Computed values

| Compound | Symmetry | System | Theory | Result |
|---|---|---|---|---|
| AuS2Cl | C2221 | -0.5% uniaxial strain along [100] | rev-vdW-DF2 | median of the energy distribution of optical transitions 2.188 eV; energy relative to the unstrained structure 0.223 meV/atom; axial stress under uniaxial loading (tensile positive) -0.502 GPa |
| O6 Pd3 Zn1 | Cmmm | -1% strain applied along the [010] axis | r2SCAN | median of the energy distribution of optical transitions 2.697 eV; energy relative to the unstrained structure 0.978 meV/atom; axial stress under uniaxial loading (tensile positive) -2.580 GPa |
| Bi2 S4 Sr1 | Cmcm | - | PBEsol | median of the energy distribution of optical transitions 3.325 eV |
| SrAu2GeO4 | I222 | - | PBEsol | median of the energy distribution of optical transitions 5.027 eV |
| GeS | P4/nmm | - | r²SCAN+rVV10 | median of the energy distribution of optical transitions 2.361 eV |
| Ga2 Hf1 Mg1 N4 | P2/m | - | r2SCAN | median of the energy distribution of optical transitions 7.046 eV |
| LiAgSiSSe2 | P21 | - | PBEsol | median of the energy distribution of optical transitions 5.085 eV |
| SrSnO3 | Imma | -2% biaxial strain in the (100) plane | PBEsol | median of the energy distribution of optical transitions 8.648 eV; energy relative to the unstrained structure 11.50 meV/atom; average of the two in-plane principal stresses (tension taken as positive) -6.883 GPa |
| Ga8N2AsP3Sb2 | C2 | - | PBEsol | median of the energy distribution of optical transitions 3.633 eV |
| Rb2InBiI6 | Fm-3m | - | LAK | median of the energy distribution of optical transitions 2.499 eV |
| 4H-tin disulfide | - | +2% strain along [11$\bar{2}$0], no Poisson relaxation | mTASK | median of the energy distribution of optical transitions 7.209 eV |
| Ag1 F4 Y1 | P4/mmm | - | LAK | median of the energy distribution of optical transitions 12.06 eV |